slab model of the tetragonal ZrO2 (112) surface (P42/nmc, free-standing, 8 cation layers), hkl in the 3.6 × 3.6 × 5.2 Å cell setting, 1 H2O/37 Å² adsorbed on each face by r2SCAN+rVV10 (remark: not checked against measurements; it may have no barrier to the lower form; only metastable) -> effective coordination number in cation layer 1 (counted from the surface, mean of both faces) 5.6, effective coordination number in cation layer 2 (counted from the surface, mean of both faces) 6.05, effective coordination number in cation layer 3 (counted from the surface, mean of both faces) 6.95, effective coordination number in cation layer 4 (counted from the surface, mean of both faces) 6.5
slab model of the orthorhombic Pca21 HfO2 (111) surface (free-standing, 5 cation layers), top and bottom surfaces each with 3 adsorbed NH3 per 45 Å² cell, polar direction c by r2SCAN+rVV10 (remark: not checked against measurements) -> effective coordination number in cation layer 1 (counted from the polarization's positive face) 6.3, effective coordination number in cation layer 2 (counted from the polarization's positive face) 6.7, effective coordination number in cation layer 3 (counted from the polarization's positive face) 6.7, effective coordination number in cation layer 4 (counted from the polarization's positive face) 6.7, effective coordination number in cation layer 5 (counted from the polarization's positive face) 6.6
slab model of the monoclinic Hf0.5Zr0.5O2 (010) surface (P21/c, free-standing, 4 cation layers), alternating Hf/Zr atomic layers, clean surfaces by r2SCAN+rVV10 (remark: not checked against measurements; the film left that phase as it relaxed, and what it became depends on the search) -> effective coordination number in cation layer 1 (counted from the surface, mean of both faces) 5.2, effective coordination number in cation layer 2 (counted from the surface, mean of both faces) 6.3